First-principles data

HISS run on near-interface Si dangling bond (three N neighbours) with an extra S, SiO2 on Si3N4, 6.8 Å into the amorphous Si3N4 from interface 1 (remark: one site in one model; a lower structure may be missing; the passivant also bonds to other atoms; the same calculation in HSE06 missed its lab check) finished: +1/-1 CTL referenced to the VBM of amorphous Si3N4 = 2.84 eV, -1/-3 CTL referenced to the VBM of amorphous Si3N4 = 3.64 eV
hybrid DFT (HSE06) run on interstitial H near the a-Al2O3/a-Si3N4 interface, 0.5 Å into the amorphous Al2O3 from interface 2, bonded to 1 O at charge +1, bonded to 2 Al at charge -1 (remark: one site in one model; a metastable level; the H stays a proton, with its electrons on the stack's own atoms; its depth differs with its charge; this method missed its lab check) finished: +1/0 CTL referenced to the VBM of amorphous Si3N4 = 2.42 eV, thermodynamic transition level (+1/0), energy below the conduction band minimum of amorphous Si3N4 = 2.02 eV, +1/0 CTL referenced to the VBM of amorphous Al2O3 = 4.59 eV, thermodynamic transition level (+1/0), energy below the conduction band minimum of amorphous Al2O3 = 0.85 eV, 0/-1 CTL referenced to the VBM of amorphous Si3N4 = 1.19 eV, thermodynamic transition level (0/-1), energy below the conduction band minimum of amorphous Si3N4 = 3.25 eV